## hydroxylated monoclinic HfO2(-111), 2.3 terminal and 2.3 bridging OH groups per square nanometre, after 3.1 OH-to-chlorine exchanges per square nanometre, one impact of a neutral 25 eV Ar atom, incident along the normal, on a line that passes 0.33 Å from Hf 1.4 Å below the top and 1.66 Å from O 0.9 Å below the top, slab at 0 K
r2SCAN molecular dynamics results
remark: one trajectory, not a mean
maximum recoil energy Er,max of Hf slab atoms: 9.77 eV
maximum recoil energy Er,max of H slab atoms: 0.07 eV
maximum recoil energy Er,max of Cl slab atoms: 0.19 eV